First-principles data

- Ga₃PO₇ (11-20) [R3m]/AgAlO₂ (11-20) [P6₃/mmc] interface: r2SCAN+rVV10 W_sep 2.34 J m⁻², shortest film–substrate distance 1.83 angstrom, interface dipole potential step ΔV 0.437 eV
- Cs₂TeBr₆ (111) [Fm-3m]/CaCd₂As₂ (0001) [P-3m1] interface: r2SCAN+rVV10 W_sep 0.389 J m⁻², shortest film–substrate distance 3.02 angstrom, interface dipole potential step ΔV -0.429 eV
- LaS (100) [Fm-3m]/Bi₂SiO₅ (110) [Cmc2₁] interface: r2SCAN+rVV10 (remark: this method failed a lab check: work of separation) W_sep 2.10 J m⁻²
- La₂SiO₅ (100) [P2₁/c]/TiS₃ (001) [P2₁/m] interface: r2SCAN+rVV10 W_sep 0.456 J m⁻², shortest film–substrate distance 3.11 angstrom, interface dipole potential step ΔV -0.0884 eV
- Ibam SiSe2(110) on Cmcm AgCuS(010): r2SCAN+rVV10 W_sep 0.154 J m⁻², shortest film–substrate distance 2.44 angstrom, interface dipole potential step ΔV -0.757 eV
- BaSrTi₂O₆ (100) [I4mm] [perovskite (110)]/Pb₂O₃ (100) [P2₁/c] interface: r2SCAN+rVV10 W_sep 0.870 J m⁻², shortest film–substrate distance 2.52 angstrom, interface dipole potential step ΔV -0.217 eV
- Zn₂SnO₄ (101) [Imma] [spinel (111)]/PtS₂ (0001) [P-3m1] interface: r2SCAN+rVV10 W_sep 0.672 J m⁻², shortest film–substrate distance 2.18 angstrom, interface dipole potential step ΔV 0.0394 eV
- SrF₂ (110) [Fm-3m]/ZnCr₂O₄ (110) [Fd-3m] interface: r2SCAN+rVV10 W_sep 1.04 J m⁻², shortest film–substrate distance 2.03 angstrom, interface dipole potential step ΔV -2.17 eV
- In (110) [I4/mmm]/BN (110) [F-43m] interface: r2SCAN+rVV10 (remark: this method failed a lab check: work of separation) W_sep 0.397 J m⁻²
- CdO (100) [Fm-3m]/MoSe₂ (0001) [P6₃/mmc] interface: r2SCAN+rVV10 W_sep 0.555 J m⁻², shortest film–substrate distance 3.05 angstrom, interface dipole potential step ΔV -0.0132 eV
- SrPd₅ (0001) [P6/mmm]/Sr₃V₂O₈ (0001) [R-3m] interface: r2SCAN+rVV10 (remark: this method failed a lab check: work of separation) W_sep 1.36 J m⁻²
- Al (100) [Fm-3m]/CoSi (100) [P2₁3] interface: r2SCAN+rVV10 W_sep 2.73 J m⁻², shortest film–substrate distance 2.28 angstrom, ΔΦ (Al relative to CoSi) -0.348 eV
- Bi₂O₂Se (103) [I4/mmm]/Ge₂Sb₂Te₅ (0001) [P-3m1] interface: r2SCAN+rVV10 W_sep 0.381 J m⁻², shortest film–substrate distance 3.16 angstrom, interface dipole potential step ΔV 0.0688 eV
- InGaAs₂ (112) [P-4m2] [zincblende (110)]/Cs₂P₃ (100) [Fmmm] interface: r2SCAN+rVV10 W_sep 0.451 J m⁻², shortest film–substrate distance 2.54 angstrom, interface dipole potential step ΔV 2.30 eV
- SiO₂ (01-11) [P3₂21]/GaAsO₄ (01-12) [P3₁21] interface: r2SCAN+rVV10 W_sep 2.07 J m⁻², shortest film–substrate distance 1.60 angstrom, interface dipole potential step ΔV -1.20 eV
- Ti₂O₃ (11-20) [R-3c]/Cu (111) [Fm-3m] interface, coincidence cell 3: r2SCAN+rVV10 W_sep 1.49 J m⁻², shortest film–substrate distance 2.05 angstrom, ΔΦ (Ti₂O₃ relative to Cu) -1.18 eV